{"formula": "Zr5Te6", "sg": "P-3m1", "xc": "r2SCAN+rVV10", "bulk elastic modulus [GPa]": 78}